Simulation summary

We ran r2SCAN+rVV10 on a hexagonal C(101̄0) slab in P6₃/mmc, No. 194 (graphitic structure, 17.0 Å slab, relaxed in the 1×1 cell, a cut that shares one atomic plane's atoms between the two sides, for the C atom 0.62 Å below the outermost atom) (remark: may depend on the slab's thickness; the clean faces are a reconstruction, which may need heat to form) and found that its outward displacement from the ideal bulk position is -0.13 Å, its lateral atomic relaxation from the bulk-truncated position is 0.43 Å, its net Bader charge is 0.03 e and its nearest-neighbour C-C distance is 1.424 Å.
We ran PBEsol on a kink in the step along [1-11] on the (110) surface of Ta in Im-3m (unreconstructed, from the vicinal (17 14 -5) surface with kinks 12.3 Å apart and terraces 9.6 Å wide, mean over the Ta atoms with 12 neighbours within 3.41 Å) and found that its outward relaxation perpendicular to the vicinal surface relative to the bulk-terminated position is 0.05 Å, its mean bond-length relaxation (d − d_bulk)/d_bulk is -0.3 % and its occupied d-band center relative to the Fermi level is -1.67 eV.
We ran PBEsol on a kink in the B step (close-packed, with a triangular microfacet) on the (111) surface of Ni in Fm-3m (unreconstructed, from the vicinal (13 15 7) surface with kinks 8.6 Å apart and terraces 7.1 Å wide, mean over the Ni atoms with 11 neighbours within 2.94 Å) and found that its outward relaxation perpendicular to the vicinal surface relative to the bulk-terminated position is 0.04 Å, its mean bond-length relaxation (d − d_bulk)/d_bulk is -0.2 %, its occupied d-band center relative to the Fermi level is -2.03 eV and its local magnetic moment is 0.63 μB.
When the open step along [112̄] on the N-terminated (111) surface of cubic TiN in Fm3̄m, No. 225 (single-layer step from (7 11 9) vicinal with 13.4 Å wide terraces, unreconstructed, termination with the second-lowest edge energy (PBEsol, μ at midpoint of elemental limits), least-coordinated atom N, CN 2, stoichiometric, N with CN = 4 (r ≤ 2.53 Å)) is calculated with PBEsol, the outward relaxation perpendicular to the vicinal surface relative to the bulk-terminated position is -0.21 Å and the mean bond-length relaxation (d − d_bulk)/d_bulk is -5.2 %.
We ran PBEsol on a kink in the A-type step on the (111) surface of cubic Pt in Fm3̄m, No. 225 (non-reconstructed (9 7 13) vicinal model, 6.9 Å between kinks, 9.3 Å terraces, Pt site with CN = 8 for r_cut = 3.32 Å) and found that its outward relaxation perpendicular to the vicinal surface relative to the bulk-terminated position is -0.12 Å, its mean bond-length relaxation (d − d_bulk)/d_bulk is -1.2 % and its occupied d-band center relative to the Fermi level is -2.71 eV.
When a hexagonal Mg(112̄0) slab in P6₃/mmc, No. 194 (slab thickness 15.9 Å, relaxed 1×1 surface cell, interlayer spacing at the cut 1.59 Å, Mg at a depth of 1.46 Å from the outermost atom) is calculated with r2SCAN, the outward displacement from the ideal bulk position is 0.05 Å, the lateral atomic relaxation from the bulk-truncated position is 0.02 Å and the nearest-neighbour Mg-Mg distance is 3.112 Å.
We ran r2SCAN on a cubic PbS(111) slab in Fm3̄m, No. 225 (17.3 Å slab cleaved between layers 1.73 Å apart to expose Pb and S on opposite faces, positions optimized in the 1×1 cell, uppermost lead atom of the lead face) (remark: may depend on the slab's thickness) and found that its outward displacement from the ideal bulk position is 0.29 Å, its lateral atomic relaxation from the bulk-truncated position is 0.00 Å, its net Bader charge is 0.70 e, its minimum Pb-S distance is 2.785 Å and its local magnetic moment is 0.00 μB.
We ran r2SCAN on an orthorhombic HfSi₂(110) slab in Cmcm, No. 63 (C49 structure, axes c < a < b, 17.7 Å slab, relaxed in the 1×1 cell, cut between atomic planes 0.70 Å apart, with Si outermost on both sides, on one of the slab's two faces, for the Si atom 0.61 Å below the outermost atom) (remark: r2SCAN probably overstates the clean faces' magnetism; may depend on the slab's thickness; the slab may have begun to change phase, so it may depend on the thickness) and found that its outward displacement from the ideal bulk position is 0.10 Å, its lateral atomic relaxation from the bulk-truncated position is 0.38 Å, its net Bader charge is -0.66 e, its nearest-neighbour Si-Si distance is 2.328 Å and its local magnetic moment is 0.00 μB.